* InTe$_2$ (space group Pa$\bar{3}$): r2SCAN+D3(BJ) volume 33.7 Å³/atom
* C$_3$H$_9$ClSi (space group P2$_1$/m), under an applied pressure of 4 GPa: PET-OMAD-S+D3(BJ) (machine-learned potential) volume 8.2 Å³/atom